Simulation summary

ScPt3B (P4mm) by r2SCAN => average volume per atom 15 Å^3/atom
MgPdBe4 (F-43m) by r2SCAN => average volume per atom 10 Å^3/atom
Ra2Ge (Pnma) by r2SCAN => average volume per atom 43 Å^3/atom
ThPdSn (F-43m) by r2SCAN => average volume per atom 26 Å^3/atom
ZrSnTe3 (Fddd) by r2SCAN => average volume per atom 34 Å^3/atom
Cs(OF2)(PF6) (P-1) by r²SCAN+rVV10 => average volume per atom 15 Å^3/atom
Rb2ZrAs2 (Ibam) by r²SCAN+rVV10 => average volume per atom 36 Å^3/atom
ZrTi3N3 (C2/m) by r2SCAN => average volume per atom 12 Å^3/atom